Computed values

Mg2Te6Tl3U [C2/m, #12] | r²SCAN+rVV10 | m$_h$* (∥ b) 2.6 m_0 | effective mass of holes in the a direction 2.6 m_0 | hole effective mass perpendicular to the ab plane 8.0 m_0
CsBaPuCl$_6$ [P-31c, trigonal] | r²SCAN+U | shortest Pu–Cl distance 2.74 Å | shortest Ba–Cl distance 3.07 Å | shortest Cs–Cl distance 3.51 Å